DFT results

crystal	space group	theory	result
tetragonal Mg2MnRh5B2	P4/mbm	r²SCAN	per-atom electron population of the occupied Mn(3d) states 5.5; centroid of the occupied Mn 3d PDOS (EF = 0) -2.84 eV; per-atom electron population of the occupied Rh(4d) states 8.4; centroid of the occupied Rh 4d PDOS (EF = 0) -2.82 eV; per-atom electron population of the occupied B(2p) states 2.5; centroid of the occupied B 2p PDOS (EF = 0) -4.62 eV
B1 ThC	-	r²SCAN	per-atom electron population of the occupied Th(6d) states 2.3; per-atom electron population of the occupied Th(5f) states 0.5; centroid of the occupied Th 5f PDOS (EF = 0) -1.64 eV; per-atom electron population of the occupied C(2p) states 3.1; centroid of the occupied C 2p PDOS (EF = 0) -1.58 eV
tetragonal Ba2ScPd7P3	I-4m2	r²SCAN	per-atom electron population of the occupied P(3p) states 4.0; centroid of the occupied P 3p PDOS (EF = 0) -3.33 eV
tetragonal Pd2PtSn	P4/mmm	r²SCAN	per-atom electron population of the occupied Pd(4d) states 9.3; centroid of the occupied Pd 4d PDOS (EF = 0) -2.88 eV; per-atom electron population of the occupied Pt(5d) states 9.1; centroid of the occupied Pt 5d PDOS (EF = 0) -3.07 eV; per-atom electron population of the occupied Sn(5s) states 1.4; centroid of the occupied Sn 5s PDOS (EF = 0) -7.69 eV